DFT results

When Zr2Sb2O7 (C2/c) is calculated with hybrid DFT (HSE06), the computed minimum direct energy gap is 2.88 eV and the computed SOC-corrected band gap is 2.86 eV.

When ZnBe4Te5 (C2) is calculated with r²SCAN+rVV10, the computed minimum direct energy gap is 2.33 eV.